MoCl$_5$(ads) on clean Al(111), coverage 0.91 per nm², intact by r2SCAN+rVV10 => d$_{min}$(Mo_ads-Al_surf) 2.75 Å, d$_{min}$(Cl_ads-Al_surf) 2.34 Å, largest change in Mo–Cl bond distance upon adsorption 0.278 Å